At the harmonic transition-state theory on rev-vdW-DF2 level, the reaction CCCC(CF2)O* → CCCC(CF)O* + F* on Al/Cu-terminated θ-CuAl2(101) (remark: this method missed its lab check on barriers; the surface itself rearranges) shows a log10 k<sub>f</sub>(200 °C) in s⁻¹ of 10.2, a log10 k<sub>f</sub>(300 °C) in s⁻¹ of 10.6, a log10 k<sub>f</sub>(400 °C) in s⁻¹ of 10.9 and a log₁₀(k_−1/s⁻¹), reverse step, per site with θ = 1 for each reacting adsorbate, T = 300 °C of -3.3. According to harmonic transition-state theory on optB88-vdW//rev-vdW-DF2, the reaction Sc(Me-amd)3* + H* → Sc(Me-amd)2* + HMe-amd* on Al/Sc-terminated Al3Sc(111) precovered with 6.9 H per nm² (2.03 nm² cell, HMe-amd: N,N'-dimethylacetamidine, Me-amd: N,N'-dimethylacetamidinate) (remark: the same calculation in rev-vdW-DF2 missed its lab check on clean surfaces' barriers; the search may have missed a lower arrangement of the layer; the barrier may be too low, as DFT didn't follow the whole path; a lower path may have been missed; only an estimate, as no saddle converged; may be too fast, as any rise to the separated fragments isn't counted) has a base-10 logarithm of the per-site forward rate constant in s⁻¹ at 200 °C and unit coverages of -0.9, a base-10 logarithm of the per-site forward rate constant in s⁻¹ at 300 °C and unit coverages of 1.6 and a base-10 logarithm of the per-site forward rate constant in s⁻¹ at 400 °C and unit coverages of 3.3. According to harmonic transition-state theory on RPBE//rev-vdW-DF2, the reaction TaI<sub>5</sub>* + Al* → TaI<sub>4</sub>* + AlI* on Al-terminated Al<sub>3</sub>Ta(110) precovered with 17.2 Al per nm² (slab cell with a surface area of 1.4 nm²) (remark: the surface itself rearranges; close to its periodic image, so may depend on the cell's size; the barrier may be too low, as DFT didn't follow the whole path; a lower minimum lies just before the saddle; DFT didn't follow the whole path; may be too fast, as any rise to the separated fragments isn't counted) has a base-10 logarithm of the per-site forward rate constant in s⁻¹ at 200 °C and unit coverages of 9.1, a base-10 logarithm of the per-site forward rate constant in s⁻¹ at 300 °C and unit coverages of 9.7 and a base-10 logarithm of the per-site forward rate constant in s⁻¹ at 400 °C and unit coverages of 10.2. At the harmonic transition-state theory on rev-vdW-DF2 level, the reaction CH3NH2* → CH3* + NH2* on Al/Cu-terminated η2-CuAl(001) (axes b < c < a) (remark: this method missed its lab check on barriers) shows a log10 k<sub>f</sub>(200 °C) in s⁻¹ of -5.5, a log10 k<sub>f</sub>(300 °C) in s⁻¹ of -2.2, a log10 k<sub>f</sub>(400 °C) in s⁻¹ of 0.1, a log₁₀(k_−1/s⁻¹), reverse step, per site with θ = 1 for each reacting adsorbate, T = 300 °C of -11.9 and a log10 of the reactive sticking coefficient at 300 °C of -7.6. At the harmonic transition-state theory on r2SCAN+rVV10//rev-vdW-DF2 level, Rh(cyclo-CH<sub>2</sub>CHCHCHCHCH)* → Rh* + cyclo-CH<sub>2</sub>CHCHCHCHCH* on Rh(211) (remark: the same calculation in rev-vdW-DF2 missed its lab check on barriers; an adsorbate's ring lies on the surface, and has nearly left its metal; the slab's lower magnetic state isn't used) shows a log10 k<sub>f</sub>(200 °C) in s⁻¹ of 6.0, a log10 k<sub>f</sub>(300 °C) in s⁻¹ of 7.2 and a log10 k<sub>f</sub>(400 °C) in s⁻¹ of 8.0. According to harmonic transition-state theory on r2SCAN+rVV10//rev-vdW-DF2, the reaction Me-amd* → CH3CNCH3* + CH3N* on Sc/Si-terminated ScSi(010) (axes c < a < b) (Me-amd: N,N'-dimethylacetamidinate) (remark: the same calculation in rev-vdW-DF2 missed its lab check on barriers; the surface itself rearranges; the barrier may be too low, as DFT didn't follow the whole path) has a log10 k<sub>f</sub>(200 °C) in s⁻¹ of -5.7, a log10 k<sub>f</sub>(300 °C) in s⁻¹ of -2.6, a log10 k<sub>f</sub>(400 °C) in s⁻¹ of -0.3 and a log₁₀(k_−1/s⁻¹), reverse step, per site with θ = 1 for each reacting adsorbate, T = 300 °C of 3.6. According to harmonic transition-state theory on RPBE//rev-vdW-DF2, hydrogen loss from adsorbed CH<sub>3</sub>C(CH<sub>2</sub>)NC(CH<sub>2</sub>)NCH(CH<sub>2</sub>)CH<sub>2</sub> (CH<sub>3</sub>C(CH<sub>2</sub>)NC(CH<sub>2</sub>)NCH(CH<sub>2</sub>)CH<sub>2</sub>* → CH<sub>2</sub>CH(CH<sub>2</sub>)NC(CH<sub>2</sub>)NC(CH<sub>2</sub>)CH<sub>2</sub>* + H*) on the Ni/Si-terminated NiSi(010) slab with bulk axes b < a < c (remark: may include a sideways shift of the top layer, which this method favours) has a log10 k<sub>f</sub>(200 °C) in s⁻¹ of 3.8, a log10 k<sub>f</sub>(300 °C) in s⁻¹ of 5.2, a log10 k<sub>f</sub>(400 °C) in s⁻¹ of 6.2 and a log₁₀(k_−1/s⁻¹), reverse step, per site with θ = 1 for each reacting adsorbate, T = 300 °C of 6.2. At the harmonic transition-state theory on rev-vdW-DF2 level, the surface reaction PF(ads) → F(ads) + P(ads) on Al/Ru-terminated RuAl(110) (remark: this method missed its lab check on barriers) shows a log10 k<sub>f</sub>(200 °C) in s⁻¹ of 11.7, a log10 k<sub>f</sub>(300 °C) in s⁻¹ of 11.8, a log10 k<sub>f</sub>(400 °C) in s⁻¹ of 11.9 and a log₁₀(k_−1/s⁻¹), reverse step, per site with θ = 1 for each reacting adsorbate, T = 300 °C of 6.9. At the harmonic transition-state theory on rev-vdW-DF2 level, the reaction Pt(CH3)(cod)* → Pt(cod)* + CH3* on Pt(111) (cod: 1,5-cyclooctadiene) (remark: this method missed its lab check on barriers) shows a log10 k<sub>f</sub>(200 °C) in s⁻¹ of 9.0, a log10 k<sub>f</sub>(300 °C) in s⁻¹ of 9.8, a log10 k<sub>f</sub>(400 °C) in s⁻¹ of 10.3 and a log₁₀(k_−1/s⁻¹), reverse step, per site with θ = 1 for each reacting adsorbate, T = 300 °C of 1.1. At the harmonic transition-state theory on optB88-vdW//rev-vdW-DF2 level, N<sub>2</sub>H<sub>4</sub>* dissociating to NH<sub>2</sub>NH* + H* on Ru(0001) at 3.1 Me-amd/nm² (1.59 nm² cell, Me-amd: N,N'-dimethylacetamidinate) (remark: the same calculation in rev-vdW-DF2 missed its lab check on clean surfaces' barriers) shows a log10 k<sub>f</sub>(200 °C) in s⁻¹ of 6.4, a log10 k<sub>f</sub>(300 °C) in s⁻¹ of 7.6, a log10 k<sub>f</sub>(400 °C) in s⁻¹ of 8.4 and a log₁₀(k_−1/s⁻¹), reverse step, per site with θ = 1 for each reacting adsorbate, T = 300 °C of 0.3. According to harmonic transition-state theory on optB88-vdW//rev-vdW-DF2, the reaction H2* → 2 H* on Al/Rh-terminated RhAl(110) precovered with 8.9 CH3 per nm² (1.01 nm² cell) (remark: the same calculation in rev-vdW-DF2 missed its lab check on clean surfaces' barriers; getting through the layer probably has a higher barrier) has a log10 k<sub>f</sub>(200 °C) in s⁻¹ of 7.1, a log10 k<sub>f</sub>(300 °C) in s⁻¹ of 7.5, a log10 k<sub>f</sub>(400 °C) in s⁻¹ of 7.9, a log₁₀(k_−1/s⁻¹), reverse step, per site with θ = 1 for each reacting adsorbate, T = 300 °C of 11.1 and a log10(s<sub>r</sub>) at 300 °C, with s<sub>r</sub> the reactive sticking coefficient without blocking by the layer of -4.0. According to harmonic transition-state theory on RPBE//rev-vdW-DF2, the reaction SiCl2CH3* → CH3* + SiCl2* on Co/Si-terminated CoSi2(110) has a log10 k<sub>f</sub>(200 °C) in s⁻¹ of 1.1, a log10 k<sub>f</sub>(300 °C) in s⁻¹ of 3.0, a log10 k<sub>f</sub>(400 °C) in s⁻¹ of 4.3 and a log₁₀(k_−1/s⁻¹), reverse step, per site with θ = 1 for each reacting adsorbate, T = 300 °C of 5.5. According to harmonic transition-state theory on RPBE//rev-vdW-DF2, Ir(acac)(CO)<sub>2</sub>(ads) → Ir(CO)<sub>2</sub>(ads) + acac(ads) on Ir(111) at a precoverage of 5.0 O nm⁻² (1.61 nm² cell, acac: acetylacetonate) (remark: only an estimate, as no saddle converged; may be too fast, as any rise to the separated fragments isn't counted) has a log10 k<sub>f</sub>(200 °C) in s⁻¹ of 1.2, a log10 k<sub>f</sub>(300 °C) in s⁻¹ of 3.3, a log10 k<sub>f</sub>(400 °C) in s⁻¹ of 4.8 and a log10(s<sub>r</sub>) at 300 °C, with s<sub>r</sub> the reactive sticking coefficient without blocking by the layer of -13.1. According to harmonic transition-state theory on rev-vdW-DF2, the reaction Ni(EtCp)2* → Ni(cyclo[C(CHCH3)CHCHCHCH])(EtCp)* + H* on Al/Ni-terminated NiAl(110) precovered with 21.9 Ni per nm² (1.64 nm² cell) (remark: this method missed its lab check on clean surfaces' barriers; the program warned about an electronic state; may be too fast, as any rise to the separated fragments isn't counted) has a log10 k<sub>f</sub>(200 °C) in s⁻¹ of 7.6, a log10 k<sub>f</sub>(300 °C) in s⁻¹ of 8.5, a log10 k<sub>f</sub>(400 °C) in s⁻¹ of 9.1 and a log10 of the reactive sticking coefficient at 300 °C of 0.0. At the harmonic transition-state theory on RPBE//rev-vdW-DF2 level, the reaction WO(C2H5)F3* → WO(C2H4)F3* + H* on W(110) shows a log10 k<sub>f</sub>(200 °C) in s⁻¹ of 6.2, a log10 k<sub>f</sub>(300 °C) in s⁻¹ of 7.4, a log10 k<sub>f</sub>(400 °C) in s⁻¹ of 8.2 and a log₁₀(k_−1/s⁻¹), reverse step, per site with θ = 1 for each reacting adsorbate, T = 300 °C of 0.0. According to harmonic transition-state theory on rev-vdW-DF2, the reaction Ti(CH2)(CH3)* → Ti(CH3)* + CH2* on Si/Ti-terminated C54-TiSi2(131) (axes a < b < c) (remark: this method missed its lab check on barriers; the saddle has no imaginary mode on a rigid slab) has a log10 k<sub>f</sub>(200 °C) in s⁻¹ of 5.8, a log10 k<sub>f</sub>(300 °C) in s⁻¹ of 6.8, a log10 k<sub>f</sub>(400 °C) in s⁻¹ of 7.6 and a log₁₀(k_−1/s⁻¹), reverse step, per site with θ = 1 for each reacting adsorbate, T = 300 °C of 10.6. According to harmonic transition-state theory on r2SCAN+rVV10//rev-vdW-DF2, the reaction MoCp(CO)(NO)* → Mo(CO)(NO)* + (Cp)* on Mo(111) (remark: the same calculation in rev-vdW-DF2 missed its lab check on barriers; DFT didn't follow the whole path) has a log10 k<sub>f</sub>(200 °C) in s⁻¹ of 1.6, a log10 k<sub>f</sub>(300 °C) in s⁻¹ of 3.7, a log10 k<sub>f</sub>(400 °C) in s⁻¹ of 5.1 and a log₁₀(k_−1/s⁻¹), reverse step, per site with θ = 1 for each reacting adsorbate, T = 300 °C of 2.2. At the harmonic transition-state theory on r2SCAN+rVV10//rev-vdW-DF2 level, SiH<sub>3</sub>CH<sub>3</sub>(ads) → CH<sub>3</sub>(ads) + SiH<sub>3</sub>(ads) on Si-terminated MoSi<sub>2</sub>(112) (tetragonal phase) precovered with 12.1×10¹⁴ O atoms/cm² (slab cell with a surface area of 1.24 nm²) (remark: the same calculation in rev-vdW-DF2 missed its lab check on clean surfaces' barriers; the surface itself rearranges; the layer has a lower arrangement that the search missed; may include a further rebuilding of the surface; only an estimate, as no saddle converged) shows a log10 k<sub>f</sub>(200 °C) in s⁻¹ of -0.8, a log10 k<sub>f</sub>(300 °C) in s⁻¹ of 1.2 and a log10 k<sub>f</sub>(400 °C) in s⁻¹ of 2.5. According to harmonic transition-state theory on rev-vdW-DF2, the decomposition of chemisorbed or physisorbed CH<sub>3</sub>CH<sub>2</sub>CH<sub>2</sub> to surface-bound CH<sub>3</sub>CHCH<sub>2</sub> and H on Hf/N-terminated HfN(100) (remark: this method missed its lab check on barriers) has a log10 k<sub>f</sub>(200 °C) in s⁻¹ of 3.9, a log10 k<sub>f</sub>(300 °C) in s⁻¹ of 5.5, a log10 k<sub>f</sub>(400 °C) in s⁻¹ of 6.6 and a log₁₀(k_−1/s⁻¹), reverse step, per site with θ = 1 for each reacting adsorbate, T = 300 °C of 7.1. At the harmonic transition-state theory on RPBE//rev-vdW-DF2 level, the elementary step SiH<sub>2</sub>I<sub>2</sub>* → SiHI<sub>2</sub>* + H* on NiSi<sub>2</sub>(111) (Si termination) with PF<sub>3</sub> pre-adsorbed at 1.7 per nm² (slab cell with a surface area of 1.15 nm²) (remark: an adsorbed state may be short-lived; the reactant is unbound in this method, so this means little) shows a log10 k<sub>f</sub>(200 °C) in s⁻¹ of 6.0, a log10 k<sub>f</sub>(300 °C) in s⁻¹ of 7.1 and a log10 k<sub>f</sub>(400 °C) in s⁻¹ of 7.9. At the harmonic transition-state theory on RPBE//rev-vdW-DF2 level, the reaction HCHO* → HCO* + H* on Si/Ti-terminated Ti5Si3(0001) (remark: the program warned about an electronic state) shows a log10 k<sub>f</sub>(200 °C) in s⁻¹ of 3.9, a log10 k<sub>f</sub>(300 °C) in s⁻¹ of 5.5, a log10 k<sub>f</sub>(400 °C) in s⁻¹ of 6.7, a log₁₀(k_−1/s⁻¹), reverse step, per site with θ = 1 for each reacting adsorbate, T = 300 °C of -3.6 and a log10 of the reactive sticking coefficient at 300 °C of 0.0. According to harmonic transition-state theory on RPBE//rev-vdW-DF2, the elementary step AlFI<sub>2</sub>* + * → AlFI* + I* on Ni<sub>2</sub>Al<sub>3</sub>(10-11) with Al termination has a log10 k<sub>f</sub>(200 °C) in s⁻¹ of 8.7, a log10 k<sub>f</sub>(300 °C) in s⁻¹ of 9.3, a log10 k<sub>f</sub>(400 °C) in s⁻¹ of 9.7, a log₁₀(k_−1/s⁻¹), reverse step, per site with θ = 1 for each reacting adsorbate, T = 300 °C of 7.3 and a log10 of the reactive sticking coefficient at 300 °C of 0.0. At the harmonic transition-state theory on optB88-vdW//rev-vdW-DF2 level, the reaction SiCl4* → SiCl3* + Cl* on Si-terminated NbSi2(10-12) precovered with 9.1 Cl per nm² (1.53 nm² cell) (remark: the same calculation in rev-vdW-DF2 missed its lab check on clean surfaces' barriers; the surface itself rearranges; the layer rearranges into a lower form than its reference; the layer has a lower arrangement that the search missed; the barrier may be too high, as the path starts above the reactants' lowest state; counts from the reactant's rearranged layer; the top may be too high, as its layer is in a higher form than the reactant's; the search may have missed a lower arrangement of the layer; may include a further rebuilding of the surface; the barrier may be too low, as DFT didn't follow the whole path; may be too fast, as any rise to the separated fragments isn't counted) shows a log10 k<sub>f</sub>(200 °C) in s⁻¹ of -9.7, a log10 k<sub>f</sub>(300 °C) in s⁻¹ of -5.8 and a log10 k<sub>f</sub>(400 °C) in s⁻¹ of -3.0. At the harmonic transition-state theory on RPBE//rev-vdW-DF2 level, dmap* + CH<sub>3</sub>CH<sub>2</sub>OH* → Hdmap* + CH<sub>3</sub>CH<sub>2</sub>O* on Ni(111) (Hdmap: 1-dimethylamino-2-propanol, dmap: 1-dimethylamino-2-propoxide) (remark: the saddle has no imaginary mode on a rigid slab) shows a base-10 logarithm of the per-site forward rate constant in s⁻¹ at 200 °C and unit coverages of 6.8, a base-10 logarithm of the per-site forward rate constant in s⁻¹ at 300 °C and unit coverages of 7.6, a base-10 logarithm of the per-site forward rate constant in s⁻¹ at 400 °C and unit coverages of 8.2 and a log₁₀(k_−1/s⁻¹), reverse step, per site with θ = 1 for each reacting adsorbate, T = 300 °C of 7.9. According to harmonic transition-state theory on rev-vdW-DF2, SiHF<sub>2</sub>* → SiF<sub>2</sub>* + H* on Si-terminated ZrSi<sub>2</sub>(021) (c < a < b) (remark: this method missed its lab check on barriers) has a log10 k<sub>f</sub>(200 °C) in s⁻¹ of 7.1, a log10 k<sub>f</sub>(300 °C) in s⁻¹ of 8.1, a log10 k<sub>f</sub>(400 °C) in s⁻¹ of 8.8 and a log₁₀(k_−1/s⁻¹), reverse step, per site with θ = 1 for each reacting adsorbate, T = 300 °C of 4.4. According to harmonic transition-state theory on rev-vdW-DF2, the reaction TiCl4* → TiCl3* + Cl* on Al-terminated γ-TiAl(110) precovered with 8.8 Cl per nm² (slab cell with a surface area of 1.37 nm²) (remark: this method missed its lab check on clean surfaces' barriers; the surface itself rearranges; the layer has a lower arrangement that the search missed; the layer rearranges into a higher form than its reference, and a lower one may exist; the search may have missed a lower arrangement of the layer; may include a further rebuilding of the surface; the layer is metastable; only an estimate, as no saddle converged; may be too fast, as any rise to the separated fragments isn't counted) has a log10 k<sub>f</sub>(200 °C) in s⁻¹ of -15.5, a log10 k<sub>f</sub>(300 °C) in s⁻¹ of -10.8 and a log10 k<sub>f</sub>(400 °C) in s⁻¹ of -7.6. According to harmonic transition-state theory on optB88-vdW//rev-vdW-DF2, the reaction cyclo[CH(SiCl3)CHCHCHCH]* → cyclo[CH(SiCl2)CHCHCHCH]* + Cl* on Si-terminated Mo5Si3(110) (remark: the same calculation in rev-vdW-DF2 missed its lab check on barriers) has a log10 k<sub>f</sub>(200 °C) in s⁻¹ of 3.3, a log10 k<sub>f</sub>(300 °C) in s⁻¹ of 5.0, a log10 k<sub>f</sub>(400 °C) in s⁻¹ of 6.2, a log₁₀(k_−1/s⁻¹), reverse step, per site with θ = 1 for each reacting adsorbate, T = 300 °C of -6.0 and a log10 of the reactive sticking coefficient at 300 °C of -0.4. According to harmonic transition-state theory on r2SCAN+rVV10//rev-vdW-DF2, Co(tmeda)Cl<sub>2</sub>* + B* → Co(tmeda)Cl* + BCl* on the Co(0001) surface (tmeda: tetramethylethylenediamine) (remark: the same calculation in rev-vdW-DF2 missed its lab check on barriers; a bond is so stretched that an adsorbate may be little more than its pieces; its magnetic state may differ from rev-vdW-DF2's; the path may not begin at the reactant's pose; only an estimate, as no saddle converged; further bonds break past the saddle) has a base-10 logarithm of the per-site forward rate constant in s⁻¹ at 200 °C and unit coverages of 0.1, a base-10 logarithm of the per-site forward rate constant in s⁻¹ at 300 °C and unit coverages of 2.4 and a base-10 logarithm of the per-site forward rate constant in s⁻¹ at 400 °C and unit coverages of 4.0.